Within DD-PBE0 on HSE06 geometries, the point defect Mn_{Zr} in monoclinic ZrO2 (charge +2, spin 1/2, about C1 symmetry, nucleus: Zr with 7 O at 2.03 to 2.33 Å, 3.94 Å from the atom with the most spin) (remark: hardly checked against measurements for such a metal; the ground state is unsure; may be spin-contaminated; the isotropic part is numerically unsure by about 3 MHz; the isotropic part lacks core polarization) is found to have an isotropic component of the ⁹¹Zr hyperfine tensor of -16.9 MHz.
The point defect Zr_{Al} in w-AlN (charge -1, spin 1, about C3v symmetry, nucleus: Zr with 5 N at 2.14 to 2.66 Å, part of the defect and with the most spin) was studied in HSE06 (remark: hardly checked against measurements for such a metal; much of the isotropic part may be the PAW potential's error; the isotropic part is numerically unsure by about 3 MHz; the orbital term is left out, and may be large; the isotropic part lacks core polarization), where its isotropic component of the ⁹¹Zr hyperfine tensor equals 75.2 MHz.
Al on Zr's site next to N on O's site in HfZrO4 (Pc) (polar orthorhombic phase, Hf and Zr in alternate (001) planes, charge +3, spin 1/2, on the O site with 1 Hf and 2 Zr at a mean 2.11 Å, about C1 symmetry, nucleus: Zr with 7 O at 2.09 to 2.30 Å, 3.01 Å from the atom with the most spin) was studied in DD-PBE0 on HSE06 geometries (remark: the isotropic part is numerically unsure by about 3 MHz; the isotropic part lacks core polarization), where its isotropic component of the ⁹¹Zr hyperfine tensor equals -3.99 MHz.
Within DD-PBE0 on HSE06 geometries, the P_{Si}–V_{Si} complex in zircon (ZrSiO4) (charge 0, spin 1/2, about Cs symmetry, nucleus: Zr with 8 O at 2.11 to 2.26 Å, 2.15 Å from the atom with the most spin) (remark: the isotropic part is numerically unsure by about 3 MHz; the isotropic part lacks core polarization) is found to have an isotropic component of the ⁹¹Zr hyperfine tensor of 5.10 MHz.
The C_{O}–Zr_{Hf} complex in monoclinic HfO2 (charge +1, spin 1/2, on the O site with 3 Hf at a mean 2.08 Å, about C1 symmetry, nucleus: Zr with 6 O at 2.08 to 2.22 Å and 1 C at 2.14 Å, part of the defect, 2.14 Å from the atom with the most spin) was studied in HSE06 (remark: the isotropic part is numerically unsure by about 3 MHz; the isotropic part lacks core polarization), where its isotropic component of the ⁹¹Zr hyperfine tensor equals -4.01 MHz.
The Zr_{La}–V_{O} complex in hexagonal La2O3 (charge -2, spin 3/2, on the O site with 4 La at a mean 2.39 Å, about C3v symmetry, nucleus: Zr with 3 O at 2.06 Å, part of the defect, 3.42 Å from the atom with the most spin) was studied in r2SCAN on HSE06 geometries (remark: hardly checked against measurements for such a metal; the isotropic part is numerically unsure by about 3 MHz; the isotropic part lacks core polarization; in a test radical the isotropic part was over 25% off the all-electron value), where its isotropic component of the ⁹¹Zr hyperfine tensor equals 48.9 MHz.
Within PBEsol on HSE06 geometries, C on Si's site next to Zr on Si's site in α-quartz SiO2 (P3221) (charge -1, spin 1/2, about C1 symmetry, nucleus: Zr with 5 O at 1.94 to 2.13 Å, part of the defect, 3.04 Å from the atom with the most spin) (remark: a lower, rearranged state exists; the isotropic part is numerically unsure by about 3 MHz; the isotropic part lacks core polarization) is found to have an isotropic component of the ⁹¹Zr hyperfine tensor of -29.0 MHz.